Simulation summary

Crystal & Space group & System & Functional & Work function [eV] \\
\hline
ZrBiBa$_{2}$O$_{6}$(100) slab & No. 2 & terminated by a half layer of Bi over O & DFT (r2SCAN) & 3.00 \\